Compound	Symmetry	Case	Functional	Remark	Substitution energy [eV]
TiW3Al2C2	#156	vanadium replacing tungsten (site 2 of 3), substituted fraction x = 1/12	r²SCAN	-	-1.52
vanadium disilicide	#151	Zn_Si center, substituted fraction x = 1/18	PBE	-	1.01
WC-type tantalum(III) nitride	-	Zr_Ta center, substituted fraction x = 1/18	SevenNet-0 (machine-learned potential)	-	-0.69
Al2O3	R-3	Cd substituting for Al (site 2 of 3), 1 in 16	PET-OMat-S (machine-learned potential)	-	6.93
Al6As4PSb	#8	Sn_Al center (site 5 of 6), substituted fraction x = 1/12	MACE-MPA-0 (machine-learned potential)	-	0.87
Al2SiO5	#58	Ga_Al center (6-fold site), substituted fraction x = 1/8	MACE-MPA-0 (machine-learned potential)	-	3.02
CdZnSSe	#160	I_Se center, substituted fraction x = 1/7	LDA	-	1.19
ordered InAs0.25P0.75	#215	Sn_P center, substituted fraction x = 1/12	RPBE	doubtful: it includes the strain energy of another functional's geometry	1.56
MgCu3S2Se2	#156	Ga_Mg center, substituted fraction x = 1/4	PBE	doubtful: it includes the strain energy of another functional's geometry	0.48
lanthanum yttriate	#164	P_O center (next to 4 Y), substituted fraction x = 1/18	r²SCAN+D3(BJ)-ATM	doubtful: it includes the strain energy of another functional's geometry	7.65
Zr3NbC4	R-3m	Sn substituting for Nb, 1 in 4	PET-MAD-S 1.6 (machine-learned potential)	-	4.37
PtSeTe	P3m1	Bi substituting for Se, 1 in 9	rev-vdW-DF2	doubtful: it includes the strain energy of another functional's geometry	0.46
ScCu2InO4	#164	Cd_In center, doped at 1 in 4, biaxially strained by -1% in the (0001) plane	PBEsol	-	1.86
Ti6Ir7Al16	Fm-3m	Nb substituting for Ti, 1 in 6	PET-OMAD-S (machine-learned potential)	-	0.15
Zr2TaNbN4	#25	Hf_Nb center, substituted fraction x = 1/4	PBEsol	doubtful: two programs disagree under PBEsol	-1.12
TiNbSi4	#22	Zr_Nb center, substituted fraction x = 1/6	vdW-DF-C09	doubtful: it includes the strain energy of another functional's geometry	0.06
GaAlAsSb	#156	Sn_Al center, substituted fraction x = 1/9	PW91	doubtful: it includes the strain energy of another functional's geometry	0.97
LiPdGaCl6	P-31c	Co substituting for Ga, 1 in 4	PBEsol	-	1.53
AgAl3	#12	Pb_Al center (next to 4 Ag and 8 Al), substituted fraction x = 1/27	PBE	-	1.13
Hf2TiMoSi4	#6	Sn_Si center (site 4 of 4), substituted fraction x = 1/16	TPSS	doubtful: it includes the strain energy of another functional's geometry	2.24
LaAl2Ge2	#164	Sb_Ge center, substituted fraction x = 1/12	LAK	doubtful: it includes the strain energy of another functional's geometry	0.49
TiPbS2Se2	P3m1	Nb substituting for Pb, 1 in 4	LDA	doubtful: it includes the strain energy of another functional's geometry	-3.45
wolframite-type MnMoO4	P2/c	V substituting for Mo, 1 in 4	PBEsol	-	-1.11
lutetium scandium oxide	#156	Al_Sc center, substituted fraction x = 1/6	MACE-MPA-0 (machine-learned potential)	-	1.76